| Formula | Case | Method | Remark | E(+2/0) − EV, with EV of ZnO [eV] |
|---|---|---|---|---|
| an O vacancy near the interface of amorphous Al2O3 on ZnO(11-20) | 2.4 Å into the ZnO from interface 2, at a site bonded to 4 Zn | r2SCAN | one site in one model; not converged with the cell's size; the same calculation in HSE06 missed its lab check | 0.99 |